Computed values

Task: estimate the r2SCAN+rVV10 result for AuCuNiSe [Immm].
Answer: formation energy per atom 0.0 eV per atom

Task: estimate the DFT-r2SCAN result for Ti2Hf5B2 [C2/m].
Answer: formation energy per atom -0.3 eV per atom

Q: What does r2SCAN+rVV10 give for PdAs2S4 [C2/c]?
A: The formation energy per atom is -0.2 eV per atom.

Q: What does r2SCAN+rVV10 give for Mn7As3 [P63mc]?
A: The formation energy per atom is -0.2 eV per atom.